Calculated properties

NbMoS2Se2, 2D sheet by DFT-PBEsol -> average nearest-neighbour interatomic distance 2.459 angstrom, thickness d from the bottommost to the topmost atom 3.366 angstrom, a-axis length 3.293 angstrom, lattice parameter b 5.700 angstrom, mean Nb-site bond distance (CN = 6) 2.522 angstrom